crystal & space group & method & alloy formation energy referenced to the Fd$\bar{3}$m phases of carbon and tin [meV/atom] \\
\hline
zinc-blende tin carbide & F$\bar{4}$3m, cubic & MS0 & 839.9 \\